Computed values

Calculations on MgMnSi$_{4}$O$_{10}$ [P4/ncc] with r2SCAN+U yield a mean Bader basin volume V$_{Bader}$ of Mg of 5.2 Å^3, a mean Bader basin volume V$_{Bader}$ of Mn of 13.4 Å^3, a mean Bader basin volume V$_{Bader}$ of Si of 2.7 Å^3 and a mean Bader basin volume V$_{Bader}$ of O of 16.5 Å^3.

Calculations on LiFe$_{4}$(PO$_{4}$)$_{4}$ [C2] with r2SCAN+U yield a formation enthalpy of -2.23 eV per atom.

Calculations on YRhAgAu [Pmmm] with DFT (r2SCAN) yield a mean imaginary part of the interband dielectric function from 800 to 2500 nm of 29.

Calculations on recoil-free γ-ray resonance absorption by antimony-121 in RbV$_{2}$SbO$_{8}$ [Pnma] with DFT (r2SCAN) yield an antimony isomer shift referenced to InSb of 9.01 mm/s, a Sb quadrupole interaction eQV_zz of -0.65 mm/s, a zz component of the Sb electric-field-gradient tensor in its principal axis system of 1.49 ×10²¹ V/m² and a η$_{Q}$(Sb) of 0.42.

Calculations on NbBr$_{5}$ [P$\bar{1}$] with r2SCAN+rVV10 yield a zz component of the Nb electric-field-gradient tensor in its principal axis system of -7.85 ×10²¹ V/m², a η$_{Q}$(Nb) of 0.50, a magnitude of the Nb quadrupole coupling constant of 60.7 MHz and a highest-frequency Nb NQR line of 9.91 MHz.

With hybrid DFT (HSE06), we obtain for Cs$_{2}$K$_{3}$PuO$_{6}$ [C2/m] a calculated E$_{g}$ of 3.45 eV.

Calculations on Ra$_{3}$Mg$_{2}$As$_{4}$ [C2/m] with r2SCAN+rVV10 yield an absorption cross section per unit volume of a small sphere in water from 400 to 700 nm of 5.7 μm²/μm³ and an absorption cross section per unit volume of a small sphere in water from 700 to 1350 nm of 0.97 μm²/μm³.

Calculations on IrPd$_{4}$Al$_{5}$ [P4/mmm] with DFT (r2SCAN) yield an Ir-5d N(E$_{F}$) per eV per Ir atom of 0.25, a Pd-4d N(E$_{F}$) per eV per Pd atom of 0.19 and an Al-3p N(E$_{F}$) per eV per Al atom of 0.24.